First-principles data

According to PBEsol, SrNiZnGe2 (F222, No. 22) has a lattice constant a of 5.879 Å, a b of 5.914 Å, a c of 10.41 Å, a ρ of 6.553 g/cm³, a nearest-neighbor distance averaged over all atoms of 2.609 Å and a Sr–neighbour distance averaged over the 16 closest atoms of 3.278 Å.
According to r²SCAN, CaPt2AlSi (P4/nmm) has a lattice constant a of 4.163 Å, a c of 10.35 Å, a ρ of 8.987 g/cm³, a nearest-neighbor distance averaged over all atoms of 2.595 Å and a minimum distance between any two atoms of 2.400 Å.
According to r2SCAN+D3(BJ), Br substituting for S (site 3 of 3) in W2S3Se (Imm2) (1 in 12) has a lattice constant a of 3.195 Å, a b of 25.53 Å, a c of 5.539 Å, a mean distance between the dopant and its 3 nearest neighbours of 2.639 Å and a relative change in volume per atom of 1.107 %.
At the PBEsol level, Ni at the Mn position (Ni_Mn) in MnFe4B2P (Fmmm, No. 69) (sublattice concentration 1/4) shows a lattice constant a of 7.613 Å, a b of 7.617 Å, a c of 10.15 Å, a mean distance between the dopant and its 4 nearest neighbours of 2.122 Å and a relative change in volume per atom of -0.450 %.
At the r²SCAN level, Cd at the Ca position (Cd_Ca) (11-fold site) in Ca3SiO (Imma, No. 74) (4.17% Cd doping) shows a lattice constant a of 6.607 Å, a b of 9.404 Å, a c of 6.664 Å, a mean distance between the dopant and its 2 nearest neighbours of 2.551 Å and a relative change in volume per atom of -0.189 %.
According to r²SCAN, Ga3Al2N2P3 (I-4m2, No. 119) has a lattice constant a of 3.588 Å, a c of 24.94 Å, a ρ of 3.973 g/cm³, a nearest-neighbor distance averaged over all atoms of 2.134 Å and a minimum distance between any two atoms of 2.007 Å.
At the r²SCAN level, Hg at the Zn position (Hg_Zn) in ScPt6Zn (P4/mmm, No. 123) (sublattice concentration 1/4) shows a lattice constant a of 3.958 Å, a c of 7.895 Å, a mean distance between the dopant and its 12 nearest neighbours of 2.834 Å and a relative change in volume per atom of 1.396 %.
According to r²SCAN, Pd2AuIn2 (P4/mbm) has a lattice constant a of 7.423 Å, a c of 3.316 Å, a ρ of 11.62 g/cm³, a nearest-neighbor distance averaged over all atoms of 2.717 Å and a minimum distance between any two atoms of 2.678 Å.